First-principles data

bare (010) surface of NiSi (space group Pnma, b < a and b < c), surface Ni atom (bonded to 5 Si, and to N of the adsorbate; 1.7 Å below the adsorbate-free surface's top heavy atom) beside reacted NO (split into N (on Ni and Si) and O (on Si)), coverage 0.89 per nm²; r2SCAN ΔSCF on r2SCAN+rVV10 geometries (remark: its lab check passed, but had no case like this; the thin slab distorts; the surface is metastable, as it has a lower form; other products may be lower); Ni 2p3/2 binding energy shift relative to the substrate peak: -0.50 eV; ΔBE_initial(Ni 2p3/2) vs. substrate peak: -0.46 eV; final-state (screening) contribution to the Ni 2p3/2 binding energy shift from the substrate line: -0.04 eV